Simulation summary

## Ru(0001)-(2×2) with 0.25 ML of O in hcp sites, surface Ru atom (bonded to H and 9 Ru, and to C of the adsorbate; 1.2 Å below the adsorbate-free surface's top heavy atom) beside intact adsorbed Ru(EtCp)2, at a coverage of 0.99/nm²
RPBE ΔSCF on r2SCAN+rVV10 geometries results
remark: its lab check passed, but had no case like this
Ru 3d5/2 core-level binding energy (CLBE, Fermi-level reference, aligned to one measured peak): 279.63 eV
XPS chemical shift of Ru 3d5/2 from the substrate component: -0.36 eV